DFT results

compound & symmetry & case & theory & remark & log₁₀ cv for 50% Ar trapping at 100 °C (cv in vacancies per host atom) & log₁₀ cv for 50% Ar trapping at 400 °C (cv in vacancies per host atom) & log₁₀ cv for 50% Ar trapping at 800 °C (cv in vacancies per host atom) \\
\hline
Al2Pt & Fm-3m, cubic & Ar at a vacancy trap on the Pt sublattice & PBEsol on rescaled r2SCAN geometries & not checked against measurements; the lowest interstitial has a host atom off its site, which may take a high barrier to reach; in the undisturbed crystal it would dissolve less, bind to vacancies much more strongly and perhaps move faster & -23.5 & -13.0 & -8.1 \\
TiSi & Pnma & Ar trapped at a vacancy of Ti & r2SCAN+rVV10 on rescaled r2SCAN geometries & not checked against measurements; the small cell strains the interstitial, raising its energy & -62.5 & -34.9 & -22.1 \\